First-principles data

a-InGaZnO4 model prepared by cooling at 270 K/ps, In atom (with a share of the trapped electrons; neighbours O at 2.08, 2.11 and 2.21 Å; nearest metal Ga at 2.74 Å; 1.24 Å from the defect) at an O vacancy (charge 0; the missing O was bonded to 1 In, 2 Ga and 1 Zn; nearest metals In at 1.2 Å, Ga at 1.7 Å, Ga at 2.3 Å, Zn at 2.6 Å and In at 3.6 Å) by HSE06 on r2SCAN geometries (remark: such values missed their lab check, which had only other elements; a learned potential made the glass) => quadrupole coupling C_Q of ¹¹⁵In 333 MHz, field-gradient asymmetry η 0.47